Simulation summary

| crystal | symmetry | system | functional | remark | result |
|---|---|---|---|---|---|
| hexagonal FeRu3(0001) surface | P6_3/mmc, hexagonal | film thickness 6.2 Å | LDA | doubtful | density of states within about 0.2 eV of the Fermi level 1.150 states/eV per atom |
| orthorhombic Ga3AsN2 | Cmc2_1, orthorhombic | - | LDA | - | formation energy -0.49 eV per atom |
| monoclinic ordered Hf0.5Zr0.5 | C2/m, monoclinic | - | PW91 | - | computed band gap 0.00 eV |
| Hf2Zr2C3N | R-3m | neutral Zr vacancy, 32-atom cell | AM05 | - | density of states within about 0.4 eV of the Fermi level 0.259 states/eV per atom |